First-principles data

ωB97X-D3(BJ) run on gas-phase insertion reaction of SiCl2 with VCl4 giving V(SiCl3)Cl3 finished: Hirshfeld atomic charge q(V) in the product = 0.27 e, Hirshfeld atomic charge q(Si) in the product = 0.24 e